DFT results

With r²SCAN+rVV10 + harmonic transition-state theory on rescaled rev-vdW-DF2 geometries and vibrations, we obtain for outward diffusion of S at the Si-terminated Mo3Si(110) surface (1.5 S atoms/nm², from its most stable site 2.15 to 4.3 Å deep to that up to 2.15 Å deep) (remark: not checked against measurements; metastable, as a structure with a displaced host atom lies over 1 eV lower) a log₁₀(k/s⁻¹) at 200 °C of 2.3, a log₁₀(k/s⁻¹) at 300 °C of 4.1 and a log₁₀(k/s⁻¹) at 400 °C of 5.4.

With BEEF-vdW + harmonic transition-state theory on rescaled rev-vdW-DF2 geometries and vibrations, we obtain for inward diffusion of B at the Al/Ru-terminated RuAl(110) surface (1.3 B atoms/nm², from its most stable site on the surface to that up to 2.15 Å deep) (remark: not checked against measurements) a log₁₀(k/s⁻¹) at 200 °C of 4.2, a log₁₀(k/s⁻¹) at 300 °C of 5.7 and a log₁₀(k/s⁻¹) at 400 °C of 6.7.

Calculations on H diffusion into the Mo(100) surface (most weakly bound H of a 10.1 atoms/nm² adlayer (8 per cell), others left on the surface, from its most stable site ≤2.15 Å deep to the most stable one 2.15–4.3 Å deep, no tunneling) with r²SCAN+rVV10 + harmonic transition-state theory on rescaled rev-vdW-DF2 geometries and vibrations (remark: not checked against measurements) yield a log₁₀(k/s⁻¹) at 200 °C of 8.6, a log₁₀(k/s⁻¹) at 300 °C of 9.4 and a log₁₀(k/s⁻¹) at 400 °C of 10.0.

With r²SCAN+rVV10 + harmonic transition-state theory on rescaled rev-vdW-DF2 geometries and vibrations, we obtain for O diffusion in Ru toward the stepped (10-15) surface (subsurface (up to 2.15 Å deep) → surface, most stable site of each, for the weakest-bound O at 4.9 atoms/nm² (5/cell), others still adsorbed) (remark: not checked against measurements) a log₁₀(k/s⁻¹) at 200 °C of 12.1, a log₁₀(k/s⁻¹) at 300 °C of 12.2 and a log₁₀(k/s⁻¹) at 400 °C of 12.3.

With r²SCAN+rVV10 + harmonic transition-state theory on rescaled rev-vdW-DF2 geometries and vibrations, we obtain for S diffusion into the Ti(0001) surface (S areal density 1.9 nm⁻², from the energetically preferred site in the top 2.15 Å to that 2.15–4.3 Å below the surface) (remark: not checked against measurements; magnetic, but relaxed without spin) a log₁₀(k/s⁻¹) at 200 °C of -4.1, a log₁₀(k/s⁻¹) at 300 °C of -1.2 and a log₁₀(k/s⁻¹) at 400 °C of 0.9.

Calculations on in-diffusion of F at Ru/Si-terminated CsCl-structured RuSi(110) (9.6 at./nm² of adsorbed F (7 per simulation cell), surface-to-subsurface migration of the weakest-bound atom between its most stable sites, final depth up to 2.15 Å, others as surface spectators) with rev-vdW-DF2 + harmonic transition-state theory (remark: not checked against measurements; metastable, as a structure with another adatom moved lies lower; the saddle leads to a state with a displaced host atom) yield a log₁₀(k/s⁻¹) at 200 °C of -28.6, a log₁₀(k/s⁻¹) at 300 °C of -21.4 and a log₁₀(k/s⁻¹) at 400 °C of -16.3.

With rev-vdW-DF2 + harmonic transition-state theory, we obtain for outward diffusion of N at the stepped Rh(211) surface (1.4 N atoms/nm², from its most stable site 2.15 to 4.3 Å deep to that up to 2.15 Å deep) (remark: this method missed its lab check) a log₁₀(k/s⁻¹) at 200 °C of 0.0, a log₁₀(k/s⁻¹) at 300 °C of 2.2 and a log₁₀(k/s⁻¹) at 400 °C of 3.8.

Calculations on the reaction Si-N + CH3OH → Si-OCH3 + H-N of one molecule with one Si-N bond in amorphous SiOCN with 11% H (modelled as Si40O40N18C10H14) (at one 1.78 Å bond picked as typical, with the attacked Si bonded to 1 O, 2 N and 1 C, and the leaving N to 3 Si at angles of 109° and 126° to the bond) with transition-state theory on r²SCAN+rVV10 (remark: not checked against measurements; the glass is a bond-switching model; may be several orders of magnitude too high; the attacked bond doesn't fully break; a higher saddle may lie on the way; no tunnelling or back reaction) yield a decadic logarithm of the rate coefficient in s⁻¹ for a molecule in the site neighbouring the bond at 25 °C of -25.5 and a log10(r/s⁻¹) for the per-bond rate r at 25 °C and an equilibrium gas pressure of 1 bar of -32.1.

With rev-vdW-DF2 + harmonic transition-state theory, we obtain for fluorine outdiffusion at the niobium (110) surface (fluorine at 1.6 atoms per nm², moving from its lowest energy minimum at depths of 2.15 to 4.3 Å to its lowest at depths up to 2.15 Å) (remark: not checked against measurements) a log₁₀(k/s⁻¹) at 200 °C of 3.7, a log₁₀(k/s⁻¹) at 300 °C of 5.3 and a log₁₀(k/s⁻¹) at 400 °C of 6.4.

With transition-state theory on r²SCAN+rVV10, we obtain for the reaction Hf-O + H2 → Hf-H + H-O of one molecule with one Hf-O bond in HfAl2O5 with an amorphous structure (single 2.09 Å bond chosen for low ETS, 6 O around the attacked Hf, 2 Al and 1 Hf around the leaving O, whose other bonds make 99° and 111° with this one) (remark: not checked against measurements; a learned potential made the glass; other bonds change too; the search is unsure in glasses with a metal; includes the molecule's move from another atom, where it may react more easily; rough, as the saddle's unstable mode wasn't resolved; the attacked bond doesn't fully break; no tunnelling or back reaction) a decadic logarithm of the rate coefficient in s⁻¹ for a molecule in the site neighbouring the bond at 400 °C of 8.2 and a decadic logarithm of the rate coefficient in s⁻¹ for a molecule in the site neighbouring the bond at 900 °C of 9.7.

With transition-state theory on r²SCAN+rVV10, we obtain for the reaction Si-H + H2S → Si-SH + H2 of one molecule with one Si-H bond in amorphous SiC:H dielectric whose H atomic fraction is 42% (represented by Si40C44H60) (one representative 1.49 Å bond, attacked Si coordinated by 2 H and 2 C, leaving H by 1 Si) (remark: not checked against measurements; the glass is a bond-switching model; may be several orders of magnitude too high; no tunnelling or back reaction) a decadic logarithm of the rate coefficient in s⁻¹ for a molecule in the site neighbouring the bond at 25 °C of -21.4 and a log10(r/s⁻¹) for the per-bond rate r at 25 °C and an equilibrium gas pressure of 1 bar of -35.6.

With r²SCAN+rVV10 + harmonic transition-state theory on rescaled rev-vdW-DF2 geometries and vibrations, we obtain for diffusion of subsurface P toward the Si-terminated tetragonal MoSi2(112) surface (1.2 P/nm², subsurface (≤ 2.15 Å deep) → surface, most stable site of each) (remark: not checked against measurements; a host atom moved far off its site; metastable, as a structure with a displaced host atom lies over 1 eV lower; the saddle leads to a state with a displaced host atom) a log₁₀(k/s⁻¹) at 200 °C of 12.3, a log₁₀(k/s⁻¹) at 300 °C of 12.4 and a log₁₀(k/s⁻¹) at 400 °C of 12.5.

Calculations on carbon out-diffusion at the Si-terminated MnP-type RhSi(011) surface (axis convention b < a < c, θ(C) = 1.3 nm⁻², hop from the preferred site 0–2.15 Å deep to the preferred adsorption site) with rev-vdW-DF2 + harmonic transition-state theory (remark: not checked against measurements; a lower route may have been missed) yield a log₁₀(k/s⁻¹) at 200 °C of 8.1, a log₁₀(k/s⁻¹) at 300 °C of 9.0 and a log₁₀(k/s⁻¹) at 400 °C of 9.6.

Calculations on inward migration of carbon at the Ni/Si-terminated (010) surface of NiSi (axes b < a < c, 1.7 C atoms/nm², from its most stable site up to 2.15 Å deep to that 2.15 to 4.3 Å deep) with r²SCAN+rVV10 + harmonic transition-state theory on rescaled rev-vdW-DF2 geometries and vibrations (remark: not checked against measurements; a host atom moved far off its site; the saddle leads to a state with a displaced host atom) yield a log₁₀(k/s⁻¹) at 200 °C of -6.5, a log₁₀(k/s⁻¹) at 300 °C of -3.2 and a log₁₀(k/s⁻¹) at 400 °C of -0.8.

With transition-state theory on r²SCAN+rVV10, we obtain for the reaction Ti-O + CH3OH → Ti-OCH3 + H-O of one molecule with one Ti-O bond in TiO2 with an amorphous structure (one scissile bond of 1.84 Å selected for a low-lying transition state, with 6 O around the target Ti and 2 Ti around the leaving O, whose other bond is at 101° to it) (remark: not checked against measurements; a learned potential made the glass; other bonds change too; may be several orders of magnitude too high; the search is unsure in glasses with a metal; no tunnelling or back reaction) a decadic logarithm of the rate coefficient in s⁻¹ for a molecule in the site neighbouring the bond at 25 °C of 8.1.

Calculations on F diffusion into the Si-terminated C49-TiSi2(021) surface (axes a < c < b, 1.2 F atoms/nm², from its most stable site up to 2.37 Å deep to that 2.37 to 4.73 Å deep) with BEEF-vdW + harmonic transition-state theory on rescaled rev-vdW-DF2 geometries and vibrations (remark: not checked against measurements; the real surface would probably be partly covered by its own adatoms; a host atom moved far off its site; metastable, as a structure with a displaced host atom lies lower; a lower route may have been missed) yield a log₁₀(k/s⁻¹) at 200 °C of 1.0, a log₁₀(k/s⁻¹) at 300 °C of 3.0 and a log₁₀(k/s⁻¹) at 400 °C of 4.4.

With r²SCAN+rVV10 + harmonic transition-state theory on rescaled rev-vdW-DF2 geometries and vibrations, we obtain for H migration (inward) at NiAl(100) (Al termination) (H adlayer of 10.6 atoms nm⁻² (7 per cell), least tightly bound atom moving from its most stable site on the surface into the most stable site in the top 2.15 Å, others staying on the surface, no tunneling) (remark: not checked against measurements) a log₁₀(k/s⁻¹) at 200 °C of 5.0, a log₁₀(k/s⁻¹) at 300 °C of 6.3 and a log₁₀(k/s⁻¹) at 400 °C of 7.3.

Calculations on inward migration of oxygen at the Si/Ti-terminated (0001) surface of Ti5Si3 (10.4 at./nm² of adsorbed O (5 per simulation cell), surface-to-subsurface migration of the weakest-bound atom between its most stable sites, final depth up to 2.15 Å, others as surface spectators) with r²SCAN+rVV10 + harmonic transition-state theory on rescaled rev-vdW-DF2 geometries and vibrations (remark: not checked against measurements; the slab may have a lower magnetic state; metastable, as a structure with one of the layer's atoms under the surface lies lower; the saddle leads to a state with another adatom moved) yield a log₁₀(k/s⁻¹) at 200 °C of 5.0, a log₁₀(k/s⁻¹) at 300 °C of 6.4 and a log₁₀(k/s⁻¹) at 400 °C of 7.4.

Calculations on outward diffusion of O at the Si-terminated PtSi(011) surface (axes b < a < c, 1.3 O atoms/nm², from its most stable site up to 2.37 Å deep to that on the surface) with BEEF-vdW + harmonic transition-state theory on rescaled rev-vdW-DF2 geometries and vibrations (remark: not checked against measurements; metastable, as a structure with a displaced host atom lies lower; the saddle leads to a state with a displaced host atom) yield a log₁₀(k/s⁻¹) at 200 °C of 1.5, a log₁₀(k/s⁻¹) at 300 °C of 3.5 and a log₁₀(k/s⁻¹) at 400 °C of 4.9.